With HSE, we obtain for Sr2CuTeO6 in I4/m a free path beyond which half of the heat is carried at 300 K by the Boltzmann equation in HSE06 of 6.1 nm and a share of the heat-carrying phonons' scattering that is by four-phonon collisions at 300 K by the Boltzmann equation in HSE06 of 19.3 %. With HSE, we obtain for NaCa3RuO6 in R-3c a free path beyond which half of the heat is carried at 300 K by the Boltzmann equation in HSE06 of 21.4 nm and a share of the heat-carrying phonons' scattering that is by four-phonon collisions at 300 K by the Boltzmann equation in HSE06 of 7.6 %. With HSE, we obtain for Gd2AsO5 in P4/n a free path beyond which half of the heat is carried at 300 K by the Boltzmann equation in HSE06 of 33.1 nm and a share of the heat-carrying phonons' scattering that is by four-phonon collisions at 300 K by the Boltzmann equation in HSE06 of 4.8 %. With HSE, we obtain for AgCuZnSnTe4 in I-4 a free path beyond which half of the heat is carried at 300 K by the Boltzmann equation in HSE06 of 116.6 nm and a share of the heat-carrying phonons' scattering that is by four-phonon collisions at 300 K by the Boltzmann equation in HSE06 of 18.8 %. Calculations on Ni3V2O8 in Cmce with HSE yield a free path beyond which half of the heat is carried at 300 K by the Boltzmann equation in HSE06 of 64.9 nm and a share of the heat-carrying phonons' scattering that is by four-phonon collisions at 300 K by the Boltzmann equation in HSE06 of 3.3 %. With HSE, we obtain for BaNi2F6 in P-31m a free path beyond which half of the heat is carried at 300 K by the Boltzmann equation in HSE06 of 19.8 nm, a share of the heat-carrying phonons' scattering that is by four-phonon collisions at 300 K by the Boltzmann equation in HSE06 of 9.8 % and a share of the lattice thermal conductivity in HSE06 at 300 K that is left in grains of 50 nm of 68.1 %. Calculations on La2PbO in P4/nmm with HSE yield a free path beyond which half of the heat is carried at 300 K by the Boltzmann equation in HSE06 of 24.6 nm and a share of the heat-carrying phonons' scattering that is by four-phonon collisions at 300 K by the Boltzmann equation in HSE06 of 13.0 %. With HSE, we obtain for In2SnTe in I-42d a free path beyond which half of the heat is carried at 300 K by the Boltzmann equation in HSE06 of 78.4 nm and a share of the heat-carrying phonons' scattering that is by four-phonon collisions at 300 K by the Boltzmann equation in HSE06 of 17.7 %. With HSE, we obtain for GdCuS2 in P21/c a free path beyond which half of the heat is carried at 300 K by the Boltzmann equation in HSE06 of 34.4 nm and a share of the heat-carrying phonons' scattering that is by four-phonon collisions at 300 K by the Boltzmann equation in HSE06 of 17.8 %. Calculations on CuV2O6 in P-1 with HSE yield a free path beyond which half of the heat is carried at 300 K by the Boltzmann equation in HSE06 of 4.0 nm and a share of the heat-carrying phonons' scattering that is by four-phonon collisions at 300 K by the Boltzmann equation in HSE06 of 23.6 %. With HSE, we obtain for EuGd2S4 in I-42d a free path beyond which half of the heat is carried at 300 K by the Boltzmann equation in HSE06 of 21.6 nm and a share of the heat-carrying phonons' scattering that is by four-phonon collisions at 300 K by the Boltzmann equation in HSE06 of 7.5 %. Calculations on NiSiO3 in C2/c with HSE yield a free path beyond which half of the heat is carried at 300 K by the Boltzmann equation in HSE06 of 12.4 nm and a share of the heat-carrying phonons' scattering that is by four-phonon collisions at 300 K by the Boltzmann equation in HSE06 of 13.9 %.